| Compound | Space group | Case | Theory | Remark | Result |
|---|---|---|---|---|---|
| wurtzite ZnO with 50% Mg on the cation sublattice | - | (0001) thin film, in-plane biaxial strain -1%, one Zn₂₄Mg₂₄O₄₈ quasirandom supercell, homogeneous ferroelectric switching along the path through the planar h-BN-like configuration | r2SCAN+rVV10 | - | V/N_cation at the transition state 20.81 Å3; c/a ratio at the saddle point 1.446; calculated band gap Eg (at the transition state) 2.86 eV |
| amorphous HfO2 with 6.7 OH per nm² | - | reaction [CHO2]* + HfCp(NMe2)3 → NMe2* + [CHO2]Hf(C5H5)(NMe2)2* (HfCp(NMe2)3 = (cyclopentadienyl)tris(dimethylamido)hafnium) at a full inhibitor layer of HCOOH (bound by HCOOH + OH* → CHO2* + H2O; 6.7 per nm²), less one molecule per cell,, 1.19 nm² cell | r2SCAN+rVV10 | not checked against measurements; one patch of a glass that a learned potential made | reaction energy before product desorption, relative to the separated reactants -1.26 eV |
| adsorbed CF₃CHO on Ru(0001) | - | - | detailed balance with unit sticking on rev-vdW-DF2 | this method missed its lab check on binding energies | log10 of the desorption rate constant in s⁻¹ at 200 °C 2.0; log10 of the desorption rate constant in s⁻¹ at 300 °C 4.8; log10 of the desorption rate constant in s⁻¹ at 400 °C 6.7 |
| amorphous multicomponent oxide with In, Ga and Zn cations in a mole ratio of 1:2:1 | - | Zn atom (bonded to 4 O; 3.53 Å from the defect) at an O vacancy (charge 0; the missing O was bonded to 3 Ga; nearest metals Ga at 1.5 Å, Ga at 1.7 Å, Ga at 2.6 Å, Ga at 3.4 Å and Zn at 3.4 Å) | r2SCAN | such values missed their lab check; a learned potential made the glass | ⁶⁷Zn C_Q -21.3 MHz; asymmetry ηQ of the quadrupole coupling tensor 0.40 |
| HfZrO4 | Pc | Fe on Hf's site, an ordered alloy, in its lowest form at each charge | DD-r2SCAN | the supercell may bias an open shell's anisotropy; not checked against measurements | lowest principal value of the elastic dipole tensor for q = -2, EF = E_VBM (positive = expansive) 0.4 eV; second-largest principal value of the elastic dipole tensor Pij at q = -2 with the Fermi level at the valence band edge (positive sign for expansion) 7.5 eV; largest principal value of the elastic dipole tensor in charge state -2 with the Fermi level at the VBM (positive for lattice expansion) 8.1 eV |
| single Mo atom adsorbed on Mo(321) with 16.2 preadsorbed Si atoms per nm² | - | 1.11 nm² surface supercell | RPBE//rev-vdW-DF2 | the same calculation in rev-vdW-DF2 missed its lab check on clean surfaces; the surface itself rearranges; the layer rearranges into a higher form than its reference, and a lower one may exist | formation energy, Mo(s) reference -0.05 eV; coverage-induced change in adsorption energy from the clean surface (positive if weaker) -0.55 eV |
| α-cristobalite SiO2(101) with 4.9 single silanols per nm² | - | reaction O-H* + Zr(NMe2)4 → O-Zr(NMe2)3* + HNMe2 (first ligand exchange), 1.63 nm² cell | ωB97M-V//r2SCAN+rVV10 | not checked against measurements | energy of adsorption before reaction, with negative values for bound states -1.03 eV; reaction energy from separated reactants to separated products -1.68 eV; reaction energy for the lowest-energy site found, between separated reactants and separated products -1.94 eV; reaction energy from separated reactants to adsorbed products, before desorption -2.68 eV; desorption energy of the volatile product 1.00 eV |
| the aqueous equilibrium [BF3(H2O)] + F⁻ ⇌ [BF4]⁻ + H2O | - | - | DLPNO-CCSD(T)/CBS//B3LYP-D4 plus ωB97M-V/SMD solvation with no outer waters | the same calculation in ωB97M-V/SMD missed its lab check; the method's mean absolute error on like measurements is 9.5 log units | log₁₀ K_bind (25 °C) 26.0 |